Simulation summary

| compound | space group | case | functional | computed smallest direct gap [eV] | lab value |
|---|---|---|---|---|---|
| rock-salt barium monoselenide | Fm$\bar{3}$m | P = 4 GPa | GW (G0W0 from PBE) | 3.041 | BaSe (NaCl structure, Fm-3m) at ambient pressure: smallest direct gap 3.66 eV (2 K, at X) |
| TiSi2C3 | P3m1 | +0.75% biaxial strain in the (0001) plane | mBJ | 1.710 | - |
| GaAlN2 | P4/mmm | +0.75% uniaxial strain along [110] | PBE0@PBE | 4.046 | - |
| Zn$_2$CaAs$_2$ | P$\bar{3}$m1 | P = 4 GPa | DFT (PBE) | 0.608 | - |